Calculated properties

Ba₄InNb₃O₁₂ (space group Im3̄m, cubic) by r2SCAN meta-GGA -> mean Bader basin volume (Ba) 21.7 Å³, mean Bader basin volume (In) 10.8 Å³, mean Bader basin volume (Nb) 9.7 Å³, mean Bader basin volume (O) 13.0 Å³
C19H16O2 (space group P21) by r2SCAN+rVV10 -> mean Bader basin volume (C) 10.7 Å³, mean Bader basin volume (H) 6.5 Å³, mean Bader basin volume (O) 16.1 Å³
FrVOF₃ (space group Pbam, orthorhombic) by r2SCAN+U -> mean Bader basin volume (Fr) 37.9 Å³, mean Bader basin volume (V) 7.2 Å³, mean Bader basin volume (O) 18.2 Å³, mean Bader basin volume (F) 14.4 Å³
Zr₃Ni₂ (space group Immm, orthorhombic) by r2SCAN meta-GGA -> mean Bader basin volume (Zr) 17.2 Å³, mean Bader basin volume (Ni) 19.6 Å³
PdAu2Ga6 (space group Immm) by r2SCAN meta-GGA -> mean Bader basin volume (Pd) 20.5 Å³, mean Bader basin volume (Au) 24.5 Å³, mean Bader basin volume (Ga) 16.0 Å³
LaRuIn (space group C2/m) by r2SCAN meta-GGA -> mean Bader basin volume (La) 23.4 Å³, mean Bader basin volume (Ru) 22.9 Å³, mean Bader basin volume (In) 25.4 Å³
NaCeVO₅ (space group C2/c, monoclinic) by r2SCAN meta-GGA -> mean Bader basin volume (Na) 9.9 Å³, mean Bader basin volume (Ce) 16.0 Å³, mean Bader basin volume (V) 7.6 Å³, mean Bader basin volume (O) 18.0 Å³
L21 Ni₂NbSn by r2SCAN meta-GGA -> mean Bader basin volume (Ni) 13.2 Å³, mean Bader basin volume (Nb) 14.1 Å³, mean Bader basin volume (Sn) 17.6 Å³
Hf3NiAl3Si2 (space group P-62m) by r2SCAN meta-GGA -> mean Bader basin volume (Hf) 14.6 Å³, mean Bader basin volume (Ni) 23.8 Å³, mean Bader basin volume (Al) 8.7 Å³, mean Bader basin volume (Si) 24.9 Å³
Ca3Ni2In2 (space group Pbcm) by r2SCAN meta-GGA -> mean Bader basin volume (Ca) 15.7 Å³, mean Bader basin volume (Ni) 23.8 Å³, mean Bader basin volume (In) 35.3 Å³
C10H22CoN4O16P4 (space group P-1) by r2SCAN+U+rVV10 -> mean Bader basin volume (N) 12.4 Å³, mean Bader basin volume (H) 3.4 Å³, mean Bader basin volume (Co) 9.2 Å³, mean Bader basin volume (C) 9.0 Å³, mean Bader basin volume (P) 3.5 Å³, mean Bader basin volume (O) 16.6 Å³
CsCeZnS₃ (space group Cmcm, orthorhombic) by r2SCAN+rVV10 -> mean Bader basin volume (Cs) 37.8 Å³, mean Bader basin volume (Ce) 20.0 Å³, mean Bader basin volume (Zn) 13.5 Å³, mean Bader basin volume (S) 33.4 Å³
Ba₂PuO₂(AsO₄)₂ (space group C2/m, monoclinic) by r2SCAN+U -> mean Bader basin volume (Ba) 25.5 Å³, mean Bader basin volume (Pu) 14.5 Å³, mean Bader basin volume (As) 8.0 Å³, mean Bader basin volume (O) 16.7 Å³
Mn2PtAu4 (space group C2/m) by r2SCAN meta-GGA -> mean Bader basin volume (Mn) 10.9 Å³, mean Bader basin volume (Pt) 18.6 Å³, mean Bader basin volume (Au) 18.7 Å³
Sc₂AuZn (space group P4/mmm, tetragonal) by r2SCAN meta-GGA -> mean Bader basin volume (Sc) 11.6 Å³, mean Bader basin volume (Au) 29.7 Å³, mean Bader basin volume (Zn) 22.7 Å³
Ba₂IrAgC (space group P4/mmm, tetragonal) by r2SCAN meta-GGA -> mean Bader basin volume (Ba) 27.2 Å³, mean Bader basin volume (Ir) 30.4 Å³, mean Bader basin volume (Ag) 34.7 Å³, mean Bader basin volume (C) 13.9 Å³
C₄H₆MnO₅ (space group Pna2₁, orthorhombic) by r2SCAN+U+rVV10 -> mean Bader basin volume (Mn) 10.5 Å³, mean Bader basin volume (H) 4.8 Å³, mean Bader basin volume (C) 7.0 Å³, mean Bader basin volume (O) 16.7 Å³
Cr₃O₈ (space group C2/m, monoclinic) by r2SCAN+U+rVV10 -> mean Bader basin volume (Cr) 7.0 Å³, mean Bader basin volume (O) 14.5 Å³
YAgZn₂ (space group Cmcm, orthorhombic) by r2SCAN meta-GGA -> mean Bader basin volume (Y) 16.4 Å³, mean Bader basin volume (Ag) 22.9 Å³, mean Bader basin volume (Zn) 18.3 Å³
Ca₂NiPtSn₄ (space group Amm2, orthorhombic) by r2SCAN meta-GGA -> mean Bader basin volume (Ca) 14.4 Å³, mean Bader basin volume (Ni) 17.6 Å³, mean Bader basin volume (Pt) 26.5 Å³, mean Bader basin volume (Sn) 26.7 Å³
Ni2PtCu5 (space group I4/mmm) by r2SCAN meta-GGA -> mean Bader basin volume (Ni) 11.3 Å³, mean Bader basin volume (Pt) 17.4 Å³, mean Bader basin volume (Cu) 10.7 Å³
Ag₆Ga₃Al₂ (space group R3̄m, rhombohedral) by r2SCAN meta-GGA -> mean Bader basin volume (Ag) 18.5 Å³, mean Bader basin volume (Ga) 16.2 Å³, mean Bader basin volume (Al) 12.7 Å³
Nb2WRh (space group P4/mmm) by r2SCAN meta-GGA -> mean Bader basin volume (Nb) 14.0 Å³, mean Bader basin volume (W) 18.7 Å³, mean Bader basin volume (Rh) 19.1 Å³
Y2Co2Ni15 (space group R-3m) by r2SCAN meta-GGA -> mean Bader basin volume (Y) 13.9 Å³, mean Bader basin volume (Co) 11.4 Å³, mean Bader basin volume (Ni) 12.2 Å³
Sr₂Pd₃CuSb₄ (space group P4̄m2, tetragonal) by r2SCAN meta-GGA -> mean Bader basin volume (Sr) 19.6 Å³, mean Bader basin volume (Pd) 22.7 Å³, mean Bader basin volume (Cu) 16.8 Å³, mean Bader basin volume (Sb) 27.1 Å³
BaPd₃Bi (space group Imma, orthorhombic) by r2SCAN+rVV10 -> mean Bader basin volume (Ba) 27.5 Å³, mean Bader basin volume (Pd) 22.5 Å³, mean Bader basin volume (Bi) 27.6 Å³
Ca₃Rh₂H₁₂ (space group P3̄m1, trigonal) by r2SCAN meta-GGA -> mean Bader basin volume (Ca) 13.4 Å³, mean Bader basin volume (Rh) 17.6 Å³, mean Bader basin volume (H) 7.9 Å³
K₅Pb₂S₅ (space group C2/m, monoclinic) by r2SCAN+rVV10 -> mean Bader basin volume (K) 22.4 Å³, mean Bader basin volume (Pb) 29.4 Å³, mean Bader basin volume (S) 39.1 Å³
Ta4BAs (space group P4/mcc) by r2SCAN meta-GGA -> mean Bader basin volume (Ta) 15.5 Å³, mean Bader basin volume (B) 11.2 Å³, mean Bader basin volume (As) 17.4 Å³
Mg₁₄NiMnO₁₆ (space group Pmmm, orthorhombic) by r2SCAN+U -> mean Bader basin volume (Mg) 4.5 Å³, mean Bader basin volume (Ni) 8.7 Å³, mean Bader basin volume (Mn) 8.9 Å³, mean Bader basin volume (O) 13.8 Å³
Na₃CrV₂Te₆ (space group C2/m, monoclinic) by r2SCAN+rVV10 -> mean Bader basin volume (Na) 9.9 Å³, mean Bader basin volume (Cr) 12.3 Å³, mean Bader basin volume (V) 12.5 Å³, mean Bader basin volume (Te) 40.4 Å³
KPbAcCl₆ (space group P4₂nm, tetragonal) by r2SCAN+rVV10 -> mean Bader basin volume (K) 21.0 Å³, mean Bader basin volume (Pb) 24.6 Å³, mean Bader basin volume (Ac) 25.1 Å³, mean Bader basin volume (Cl) 37.8 Å³